Computed values

NiCdSn₈ (space group No. 21) by revPBE => volume 26.8 Å³ per atom
Ti2NbN3 (space group Immm) by rev-vdW-DF2 => volume 9.9 Å³ per atom